Calculations on the V(OH)⁻ + O dissociation channel of electron attachment to an isolated VO(OH) molecule with r²SCAN-D4//ωB97X-D3(BJ) (remark: not checked against measurements) yield a thermodynamic energy threshold E$_{thr}$ at 0 K of 5.91 eV.
Calculations on a shorted capacitor of polar (Pca21) ZrO2 (001) between Ta(110) electrodes (8 cation planes thick, bcc Ta strained to fit the film, abrupt single-domain model, polarization counted from cubic fluorite, at the interface that the polarization points away from) with r²SCAN+rVV10 (remark: not checked against measurements) yield an interplanar distance from the film's interfacial cation layer to the nearest electrode plane of 2.92 Å, an out-of-plane buckling of the electrode's atomic layer adjacent to the film of 0.20 Å, a Bader charge per unit area of the electrode half nearer the interface of 4.76 e/nm², an average Bader charge per O atom in the film's outermost O layer of -1.35 e and a maximum O–cation rumpling at the film's termination (positive for O outward) of 1.65 Å.